Q: What does r²SCAN+rVV10 give for Sn3Sb (No. 21)?
A: The volume is 27.6 Å³/atom.

Task: estimate the r2SCAN result for Ca2ScAg2 (No. 127).
Answer: electrons per atom (filled shells, Sc 3d) 1.8, band centre from the Fermi level (filled shells, Sc 3d) -0.92 eV, electrons per atom (filled shells, Ag 4d) 9.9 and band centre from the Fermi level (filled shells, Ag 4d) -5.22 eV